Computed values

Calculations on indium scandium nitride (InScN₂) (space group P3m1) (+2% biaxial strain in the (0001) plane) with DFT (PBE) yield an orientationally averaged effective hole mass (harmonic average) of 1.227 m0.